Simulation summary

ZrTaSi (space group P4/nmm), neutral B interstitial, 24-atom cell by rev-vdW-DF2 => electronic density of states near the Fermi level (within about 0.4 eV) 0.433 states/eV per atom
Au3Ag2In4 (space group P3m1), neutral In-on-Ag antisite (10-fold site), 36-atom cell by DFT (LDA) => electronic density of states near the Fermi level (within about 0.4 eV) 0.347 states/eV per atom
Ga4NP2Sb (space group P3m1) by DFT (LDA) => electronic density of states near the Fermi level (within about 0.4 eV) 0.124 states/eV per atom
Y2RhAl8 (space group P4/mmm), V_Al[0] (site 1 of 3), supercell of 33 atoms by DFT-PBEsol => electronic density of states near the Fermi level (within about 0.4 eV) 0.312 states/eV per atom
LuMn4Al8 (space group C2/m), Pb_Al (14-fold site), 1 of 16 replaced by r2SCAN+rVV10 => electronic density of states near the Fermi level (within about 0.4 eV) 0.564 states/eV per atom
A15 V3Pt (space group Pm-3n) by rev-vdW-DF2 => electronic density of states near the Fermi level (within about 0.4 eV) 1.260 states/eV per atom
Sc3RhGaAl2Sn2 (space group Amm2) by DFT-r2SCAN => electronic density of states near the Fermi level (within about 0.4 eV) 0.354 states/eV per atom, polycrystalline shear modulus in the Voigt-Reuss-Hill approximation 58.98 GPa, VRH Young's modulus 145.8 GPa, isotropic Poisson ratio (VRH) 0.236, polycrystalline longitudinal sound velocity 5.475 km/s, aggregate shear-wave velocity VS 3.219 km/s
VAl12 (space group Im-3) by DFT-PBEsol => electronic density of states near the Fermi level (within about 0.4 eV) 0.526 states/eV per atom
ScPt12Sn3 (space group P4/mmm), V_Pt[0] (site 1 of 5), supercell of 32 atoms by DFT-HSE06 => electronic density of states near the Fermi level (within about 0.4 eV) 0.348 states/eV per atom
Pd5AuIn3 (space group P63/mcm), V_Pd[0] (11-fold site), supercell of 36 atoms by DFT-r2SCAN => electronic density of states near the Fermi level (within about 0.4 eV) 0.340 states/eV per atom
MoRu5 (space group P-6m2), W_Mo, with 16.7% tungsten by DFT (LDA) => electronic density of states near the Fermi level (within about 0.4 eV) 0.918 states/eV per atom
Ba4CaZn (space group P4/mmm) by DFT-PBEsol => electronic density of states near the Fermi level (within about 0.4 eV) 1.411 states/eV per atom, polycrystalline shear modulus in the Voigt-Reuss-Hill approximation 8.54 GPa, VRH Young's modulus 21.05 GPa, elastic modulus C11 29.45 GPa, elastic modulus C12 2.59 GPa, elastic modulus C13 8.79 GPa
CoPt3Ni2Al6 (space group C2/m) by DFT (LDA) (remark: not the ground state) => electronic density of states near the Fermi level (within about 0.4 eV) 0.467 states/eV per atom, spin polarization near EF -5.55 %, maximum atom-resolved spin moment 0.416 Bohr magnetons
NbMo2Si6 (space group C222), substitutional vanadium on the molybdenum site, 1 of 8 replaced by DFT-HSE06 (remark: doubtful: the average over energy may be far from the value at the Fermi level itself, and can even change the other way) => electronic density of states near the Fermi level (within about 0.4 eV) 0.227 states/eV per atom
epsilon-Ti2N, Ce_Ti, with 12.5% cerium by DFT-HSE06 => electronic density of states near the Fermi level (within about 0.4 eV) 0.433 states/eV per atom
Ti2Pt2S3Se5 (space group Pm), P_S (site 3 of 3), 1 of 6 replaced by HSE06+D3(BJ) => electronic density of states near the Fermi level (within about 0.4 eV) 0.177 states/eV per atom
Mo3ReS5Se3 (space group Cm) by vdW-DF2 => electronic density of states near the Fermi level (within about 0.4 eV) 0.269 states/eV per atom
Ti4AgCu3Al4 (space group Amm2), Al_Ti[0] (next to 1 Ag, 5 Al, 6 Cu and 4 Ti), supercell of 36 atoms by DFT-HSE06 => electronic density of states near the Fermi level (within about 0.4 eV) 0.380 states/eV per atom, spin polarization near EF 3.61 %, maximum atom-resolved spin moment 1.294 Bohr magnetons
Au3In (space group Pm-3m), V_Au[0], supercell of 32 atoms by DFT (LDA) => electronic density of states near the Fermi level (within about 0.4 eV) 0.347 states/eV per atom
Nb5C2 (space group P-1), V_Nb[0] (site 1 of 3), supercell of 28 atoms by DFT-r2SCAN => electronic density of states near the Fermi level (within about 0.4 eV) 0.641 states/eV per atom
MAX-phase Ti2GaN, W_Ti, 1 of 16 replaced by HISS => electronic density of states near the Fermi level (within about 0.4 eV) 0.298 states/eV per atom
V2Rh9Al (space group P4/mmm) by SCAN+rVV10 => electronic density of states near the Fermi level (within about 0.4 eV) 0.745 states/eV per atom
CV2 (space group P-3m1), In_V, 1 of 18 replaced by DFT-PBEsol => electronic density of states near the Fermi level (within about 0.4 eV) 0.615 states/eV per atom
Sr7Bi3O2 (space group I4/mmm) by DFT-r2SCAN => electronic density of states near the Fermi level (within about 0.4 eV) 0.419 states/eV per atom